DFT results

HfTiMoCo [P4mm] by r2SCAN+rVV10 -> energy of formation -0.19 eV per atom
Sr2CuNi2 [Immm] by r2SCAN -> energy of formation 0.03 eV per atom
Ba$_3$ZnN$_2$O [P4/mmm] by MACE-MPA-0+D3(BJ) (machine-learned potential) -> energy of formation -1.16 eV per atom
Mg$_4$IrCuSn$_2$ [P-6m2] by rVV10 -> energy of formation -0.22 eV per atom